DFT results

With HSE06, we obtain for tetragonal HgCu2SiS4 [I-42m] (6 GPa) a V/N of 18.2 A^3/atom.